{"formula": "AlHfNSc₂", "sg": "P4/mmm, No. 123", "xc": "MS2", "mean density of states in a window of roughly ±0.2 eV centred on E_F [states/eV per atom]": 0.507}
{"formula": "Cd₃O₅Sr₂", "sg": "Cmmm, No. 65", "xc": "PBEsol+U", "mean density of states in a window of roughly ±0.2 eV centred on E_F [states/eV per atom]": 0.126}